Formula & Case & Functional & Ru-N distance (new bond in the first product) [Å] & Ru-N Mayer bond order (new bond in the first product) & Hirshfeld charge on the Ru in the first product [e] & H-C distance (new bond in the second product) [Å] & H-C Mayer bond order (new bond in the second product) \\
\hline
gas-phase protolysis Ru(dmpd)2 + N2H4 → Ru(NH2NH)(dmpd) + Hdmpd & Hdmpd: 2,4-dimethyl-1,3-pentadiene, dmpd: 2,4-dimethylpentadienyl & ωB97X-D3(BJ) & 1.95 & 1.17 & 0.34 & 1.10 & 0.96 \\